According to r2SCAN+rVV10, tetragonal calcium titanium trioxide has a ρ of 4.07 g/cm^3, an energy relative to competing phases of 19 meV per atom and an energy of cohesion of 6.63 eV atom⁻¹. Experimentally, CaTiO3 (monoclinic) has a density of 4.02 g/cm³.